formula; symmetry; system; functional; result
Cu₈W; I4/mmm, No. 139; -; PET-OMat-S (machine-learned potential); formation energy 0.20 eV per atom
Ru₃Mo₂W₃; Pm, No. 6; at 10 gigapascals; TM; density of states within about 0.2 eV of the Fermi level 0.964 states/eV per atom